Computed values

## reaction Ru(C6H6)(chd)* → Ru(C6H6)* + chd* on Ru(10-15) precovered with 5.9 O per nm², 1.69 nm² cell, chd: 1,3-cyclohexadiene
rev-vdW-DF2 results
remark: this method missed its lab check on clean surfaces' barriers; the layer rearranges into a higher form than its reference, and a lower one may exist; an adsorbate's ring lies on the surface, and has nearly left its metal; the barrier may be far too high, as the path may not begin at the reactant's lowest pose; the search may have missed a lower arrangement of the layer; no saddle was found on the path
energy of the proposed path's top above the adsorbed reactant: 0.80 eV